Computed values

PBEsol predicts that the point defect V_B[0] (site 2 of 2) in MnCoB2 (I-4m2, no. 119) (supercell of 32 atoms) has a largest shift of a host atom of 0.055 Å.
PBE gives the point defect H_i[0] in Si-I (supercell of 32 atoms) a largest shift of a host atom of 0.433 Å.
PBE predicts that the point defect V_O[0] (next to 1 Al) in In2GaAlO6 (P-6m2, no. 187) (supercell of 30 atoms) has a largest shift of a host atom of 0.192 Å.
r2SCAN predicts that the point defect V_Ba[0] in BaAg2O2 (I4_1/amd, no. 141) (supercell of 30 atoms) has a largest shift of a host atom of 0.477 Å.
PBE gives the point defect F_i[0] in Li2Se (Immm, no. 71) (24-atom supercell at +0.5% (110) epitaxial strain) a largest shift of a host atom of 0.601 Å.
PBEsol predicts that the point defect F_i[0] in K2PtF6 (P-3, no. 147) (supercell of 27 atoms) has a largest shift of a host atom of 0.767 Å.
r2SCAN gives a neutral Li interstitial in cubic Hf3N4 (I-43d) (28-atom cell) a largest shift of a host atom of 0.191 Å.
PBEsol gives the point defect O_i[0] in ordered Hf0.8Ti0.2N (I4/mmm, no. 139) (supercell of 50 atoms) a largest shift of a host atom of 0.460 Å.